Simulation summary

When CaPtP (P-6m2) is calculated with GGA-PBEsol, the volumetric mass density is 7.55 g cm⁻³ and the Fermi-level density of states is 0.42 per eV per atom.
We ran r²SCAN on KNbMoO6 (P1) and found that its volumetric mass density is 4.37 g cm⁻³, its formation energy with respect to competing phases is 14 meV/atom and its E_coh per atom is 5.82 eV/atom.
We ran r²SCAN on Sr2PdC3 (P3m1) and found that its volumetric mass density is 4.17 g cm⁻³, its formation energy with respect to competing phases is 39 meV/atom, its E_coh per atom is 5.33 eV/atom and its Fermi-level density of states is 0.27 per eV per atom.
We ran r²SCAN on LiCoGa2 (Fm-3m) and found that its volumetric mass density is 6.97 g cm⁻³, its formation energy with respect to competing phases is 52 meV/atom, its E_coh per atom is 3.22 eV/atom and its Fermi-level density of states is 0.51 per eV per atom.
We ran r²SCAN+D4 on As2Te2S (R-3m) and found that its volumetric mass density is 5.63 g cm⁻³ and its formation energy with respect to competing phases is 35 meV/atom.
When WOTeCl6 (C2) is calculated with r²SCAN+rVV10, the volumetric mass density is 3.85 g cm⁻³, the formation energy with respect to competing phases is 67 meV/atom and the E_coh per atom is 3.52 eV/atom.
We ran r²SCAN on Rb3Au7 (Cmmm) and found that its volumetric mass density is 9.85 g cm⁻³, its formation energy with respect to competing phases is -24 meV/atom, its E_coh per atom is 2.93 eV/atom and its Fermi-level density of states is 0.21 per eV per atom.
When Ca3Sb2Te2S4 (R-3m) is calculated with r²SCAN+rVV10, the volumetric mass density is 4.30 g cm⁻³, the formation energy with respect to competing phases is 31 meV/atom and the E_coh per atom is 4.10 eV/atom.
We ran r²SCAN on ScHfN2 (I4_1/amd) and found that its volumetric mass density is 9.13 g cm⁻³, its formation energy with respect to competing phases is -7 meV/atom, its E_coh per atom is 7.11 eV/atom and its Fermi-level density of states is 0.22 per eV per atom.
When CaPd3P (Aea2) is calculated with r²SCAN, the volumetric mass density is 7.27 g cm⁻³, the formation energy with respect to competing phases is -13 meV/atom, the E_coh per atom is 4.41 eV/atom and the Fermi-level density of states is 0.29 per eV per atom.
When MgNi2As2 (I4/mmm) is calculated with r²SCAN, the volumetric mass density is 6.30 g cm⁻³, the E_coh per atom is 3.65 eV/atom and the Fermi-level density of states is 0.43 per eV per atom.
We ran r²SCAN on SrCaN (P-3m1) and found that its volumetric mass density is 2.93 g cm⁻³, its formation energy with respect to competing phases is 22 meV/atom, its E_coh per atom is 3.66 eV/atom and its Fermi-level density of states is 0.26 per eV per atom.